the aqueous etch step in which OH⁻ breaks the Si-O bond of the Zr-silicate cluster Si(OH)3-OZr(OH)3 (3 further explicit waters, etchant at 1 mol/L, associative path) was studied in PBE0-D3(BJ)/SMD//B3LYP-D4 (remark: this method missed its lab check; in ωB97M-V/SMD it lies below a neighboring minimum, so is no barrier from that side; includes the metal's uptake of water; the metal may hold too few waters; forms with a further bridge, which can be much lower, were left out), where its Gibbs energy of the second transition state relative to the separated reactants (H transfer, 25 °C) equals 10.6 kJ/mol.
A Cl atom (in ClSi; bonded to Si) of reacted SiCl4 (split into ClSi (on W) and 3 × Cl (on W)) on adsorbate-free W (110) facet (coverage 0.88 per nm²) was studied in PBEsol ΔSCF on r2SCAN+rVV10 geometries (remark: its lab check passed, but had no case like this; other products may be lower), where its core-level Cl 2p3/2 binding energy (from the Fermi level, calibrated to one measured line) equals 199.16 eV.